prereaction complex for gas-phase formation of AlF3 and C2H6 from Al(C2H5)F2 and HF by protonolysis, singlet by ωB97X-D3(BJ) => H–C distance (bond formed in the reaction) 3.58 Å, Mayer bond index of the H-C bond that the reaction creates 0.00
TaN (space group P-6m2), Be migration by the vacancy mechanism, on N's site, paired with a vacancy of N by DFT-r2SCAN (remark: this method missed its lab check; may not be converged with the cell's size) => activation energy of diffusion at a fixed vacancy concentration 3.03 eV
amorphous oxide with a metal composition of In:Ga:Zn = 1:2:1, Ga atom (bonded to 5 O; 3.19 Å from the defect) at interstitial H (charge -1; as H on metal; nearest metals Ga at 1.5 Å, Zn at 2.3 Å, Ga at 3.1 Å, Ga at 3.2 Å and Ga at 3.2 Å) by DFT-r2SCAN (remark: not checked against measurements; a learned potential made the glass; usually not the lowest form at this charge; without the cell's charged background, about 0.2 eV higher per unit of positive charge; with the core hole its sign may differ) => initial-state Ga 1s binding energy relative to the average for gallium in the defect-free film 0.10 eV, initial-state Ga 1s core-level binding energy shift relative to the same atom in the defect-free structure 0.28 eV
Si on As's site with added H near the interface of Al2O3 on As-terminated In0.5Ga0.5As(001), 3.8 Å into the In0.5Ga0.5As from interface 1, the upper As-terminated (001) face of In0.5Ga0.5As against Al2O3 by DFT-r2SCAN (remark: one site in one model; one charge is only metastable; the passivant doesn't stay bonded at the defect; its depth differs with its charge; the same calculation in HSE06 missed its lab check) => 0/-1 trap level above the In0.5Ga0.5As valence band edge 1.29 eV, 0/-2 trap level above the In0.5Ga0.5As valence band edge 0.86 eV, -1/-2 trap level above the In0.5Ga0.5As valence band edge 0.43 eV
cubic indium sesquioxide, nickel substitutional on indium (Ni_{In}), S6-symmetric In site, charge -1, 2 unpaired electrons, no free-carrier scattering, 1e20 defects/cm³ by r²SCAN + T-matrix and Boltzmann transport (remark: this method missed its lab check on dopants that give free carriers; the defect's scattering is probably a little low; leaves out scattering by the defect's spin or reorientation) => average phonon-defect scattering rate at 0.5 THz due to force-constant changes only 0.0036 ns⁻¹, average phonon-defect scattering rate at 1 THz due to force-constant changes only 0.062 ns⁻¹, average phonon-defect scattering rate at 1.5 THz due to force-constant changes only 0.35 ns⁻¹, average phonon-defect scattering rate at 2 THz due to force-constant changes only 1.2 ns⁻¹, average phonon-defect scattering rate at 3 THz due to force-constant changes only 13 ns⁻¹, average phonon-defect scattering rate at 4 THz due to force-constant changes only 17 ns⁻¹
B-site-doped BP (F-43m) with 6.7×10²⁰ Si atoms per cm³ (1.56% of that sublattice), periodic array of neutral dopants, at the undoped r2SCAN lattice, no spin-orbit coupling by TASK on r²SCAN geometries (remark: the same calculation in HSE06 missed its lab check) => calculated energy gap change of the dopant-free host with an equal number of excess electrons in a homogeneous neutralizing background -0.010 eV, optical effective mass of the undoped host with the same number of electrons added in a jellium background 0.352 mₑ, unscreened plasma energy E_p of the undoped host with an equal conduction-electron density on a uniform positive background 1.62 eV
polar orthorhombic (Pca21) ZrO2 with La on 12.5% of the cation sites and W on 6.25% of the cation sites, stress-free, one quasi-random Zr26La4W2O64 cell, single domain, axis 1 the long one and 3 along the polarization as counted from fluorite by DFT-r2SCAN (remark: not checked against measurements) => C11 235 GPa, C22 318 GPa, C33 320 GPa, C23 120 GPa, C13 74 GPa, C12 101 GPa
titanium on Mo sites in the tetragonal MoSi2(110) / Ta-terminated WC-type TaN(0001) coincidence interface, substituting on the most compressed Mo site, one solute atom per 0.71 nm², matched at 4:9 surface cells, rotated by 0.1°, TaN strained by 2.8% and 2.5% by DFT-r2SCAN (remark: not checked against measurements; an idealized interface, with no sites tried inside the TaN) => solute segregation energy, referenced to a substitutional site in bulk MoSi2 (negative values favour segregation) -0.28 eV
ZrSiO4 (space group I41/amd), vacancy of Si, charge 0, spin 1, about C1 symmetry by DD-PBE0 on HSE06 geometries (remark: a lower, rearranged state exists; the state is in doubt) => integrated spin density summed over all O sites 1.99 electrons, integrated spin density summed over all Si sites 0.00 electrons, integrated spin density summed over all Zr sites 0.01 electrons
ordered Hf0.5Zr0.5O2 (space group Pc, #7), manganese substitutional on hafnium (Mn_{Hf}), polar orthorhombic phase, Hf and Zr in alternate (001) planes, charge 0, spin 3/2, about C1 symmetry, nucleus: Zr with 7 O at 2.03 to 2.31 Å, 3.38 Å from the atom with the most spin by PBEsol on HSE06 geometries (remark: hardly checked against measurements for such a metal; the isotropic part lacks core polarization) => anisotropic component (A∥ − A_iso)/2 of the ⁹¹Zr hyperfine tensor -0.44 MHz
the gas-phase abstraction TiCpCl3 + SiCl3 → TiCpCl2 + SiCl4 by PW6B95-D3(BJ)//ωB97X-D3(BJ) (remark: the same calculation in ωB97M-V missed its lab check on transition metals' reaction enthalpies) => enthalpy change from reactants to products at 298 K -109.3 kJ/mol
wurtzite gallium(III) nitride, defect pair of a tin substitutional on gallium and a hydrogen interstitial (Sn_{Ga}–H_{i}), net spin 1 μB at charge +1 and 0 μB at charge 0, in a metastable form at charge 0 by HSE06 + one-dimensional multiphonon theory (remark: one charge is never the lowest (negative U); near or past the s-wave limit, so it only shows fast capture; such values missed their lab check badly, and real capture can be far faster) => direct NMP electron capture cross section, 300 K, charge state +1 4.3e-13 cm², direct NMP electron capture cross section, 150 K, charge state +1 7.3e-13 cm², direct NMP electron capture cross section, 450 K, charge state +1 3.2e-13 cm², direct multiphonon electron capture coefficient at 300 K for the defect in charge state +1 1.1e-05 cm³/s, apparent activation energy for thermally activated electron capture, from σ_n(T) near 300 K, capture at charge +1 -0.02 eV
hydroxylated α-Al2O3(0001), with 15.3 bridging OH per nm², Si atom (in a molecule with no bond to the surface; bonded to H and 3 N) of intact adsorbed SiH(NMe2)3, coverage 0.73 per nm² by HSE06 ΔSCF on r²SCAN+rVV10 geometries (remark: not checked against measurements) => ΔE_B(Si 2p3/2) vs. gas-phase SiH(NMe2)3 Si bonded to H and 3 N -0.83 eV
monoclinic hafnium dioxide (space group P2_1/c, #14), defect pair of a barium substitutional on hafnium and a tungsten substitutional on hafnium (Ba_{Hf}–W_{Hf}), charge -2, spin 1, about C1 symmetry, nucleus: W with 7 O at 1.94 to 2.27 Å, part of the defect and with the most spin by PBEsol on HSE06 geometries => spin density integrated over the atom's Voronoi cell 1.317 electrons
perovskite CaTiO3 with 1 Ca replaced by Sr and 1 Ti by Zr in a supercell of 8 formula units, one quasi-random cell, stress-free, space group P1 by r²SCAN+rVV10 (remark: not checked against measurements) => mean bond distance around Zr 2.065 Å, shortest bond distance involving zirconium 2.061 Å, CN_eff(Zr) 6, maximum Zr displacement from the ideal position 0.02 Å, maximum O displacement from the ideal position 0.57 Å
diamond-cubic germanium (space group Fd-3m, #227), defect pair of arsenic on a lattice site and bismuth on a lattice site (As_{Ge}–Bi_{Ge}), net spin 1 μB at charge +1 and 0 μB at charge 0 by DD-r²SCAN (remark: one charge is never the lowest (negative U); it has rearranged away from the named sites; the carrier changes its orbital on the way; one vibration describes it poorly; such barriers missed their lab check, and real ones can be far lower) => classical h⁺ capture barrier (CCD curve crossing, q_initial = 0) 0.11 eV
Ti-site B in amorphous Ti35Al15N50, mean over sites by RPBE on r²SCAN geometries (remark: not checked against measurements; a learned potential made the glass) => E_sub with μ_B and μ_Ti set to the bulk elements 2.18 eV
free-standing (111) slab of polar orthorhombic (Pca21) ZrO2 with 6 cation layers, polar axis c, with 1 × (OH⁻ added on the positive face and H⁺ added on the negative face), doped with 2 Y for Zr and 1 O vacancy per 46 Å² cell, dopants in the outermost cation layer at the polarization's negative face by r²SCAN+rVV10 (remark: not checked against measurements; includes a lasting rearrangement of the host) => dissolution energy of bixbyite Y2O3 with displaced host cations forming monoclinic ZrO2 -0.424 eV per Y
amorphous oxide with a metal composition of In:Ga:Zn = 2:3:1, O atom (bonded to 1 In and 2 Ga; 3.88 Å from the defect) at an O vacancy (charge +2; the missing O was bonded to 4 In; nearest metals In at 2.0 Å, In at 2.3 Å, In at 2.3 Å, In at 2.4 Å and Ga at 3.8 Å) by DFT-r2SCAN (remark: such values missed their lab check; a learned potential made the glass; includes a lasting rearrangement of the glass) => ¹⁷O QCC (C_Q) 5.43 MHz, EFG asymmetry parameter η 0.20
tetragonal rutile stannic oxide, defect pair of an indium substitutional on tin and a nitrogen substitutional on oxygen (In_{Sn}–N_{O}), in its lowest form at each charge by DFT-HSE06 (remark: not checked against measurements) => relaxation volume for q = +3, E_F at the VBM 11.4 Å³, relaxation volume ΔV_rel of the +3 charge state, Fermi energy at the conduction band edge 37.9 Å³
TaAs (space group I41md), free-standing 2.93 nm thick (001) film, 20 atomic layers, unlike faces with the top one Ta-terminated, 300 K, current along the more conductive in-plane <100> axis by DFT-r2SCAN (remark: not checked against measurements; magnetic here, unlike the bulk, perhaps spuriously) => ballistic conductance per unit width at E − E_F = -0.2 eV 10.5 G₀/nm, ballistic conductance per unit width at E − E_F = -0.1 eV 8.52 G₀/nm, ballistic conductance per unit width at E − E_F = +0.1 eV 5.63 G₀/nm, ballistic conductance per unit width at E − E_F = +0.2 eV 5.63 G₀/nm
Si3Ge (P-4m2) with a substitutional N concentration of 3.8×10²⁰/cm³ (1.04% of Si lattice sites), ordered alloy, periodic array of neutral dopants, site beside 4 Si, at the undoped r2SCAN lattice, site symmetry m, no spin-orbit coupling by LAK on r²SCAN geometries (remark: not checked against measurements; another form is close in energy, and other methods may prefer it) => supercell magnetic moment per dopant atom 1 μB, spin magnetic moment at the N site 0.06 μB, magnetic moment on the atoms neighboring N 0.26 μB
the aqueous cleavage of the Si-N bond of SiF2-NH in the ring SiF2NH(SiH2NH)3 (a cluster model of silicon nitride) by HF, 3 further explicit waters, etchant at 1 mol/L, associative path by B3LYP-D4/C-PCM (remark: this method missed its lab check; ωB97M-V's Si-N barriers are far below those from measured etch rates) => ΔG at 25 °C from the lower to the upper of the two points defining the ωB97M-V barrier 43.5 kJ/mol
O_i near the a-Al2O3/a-InGaZnO4 interface, 1.5 Å into the amorphous InGaZnO4 from interface 2, bonded to 1 Al + 1 O at charge 0, bonded to 1 Al + 2 In at charge -2 by TASK (remark: one site in one model; the glass itself may hold the carrier; includes a wider rearrangement of the stack; not converged with the cell's size; the same calculation in HSE06 missed its lab check) => E(0/-2) − E_V, with E_V of amorphous InGaZnO4 0.54 eV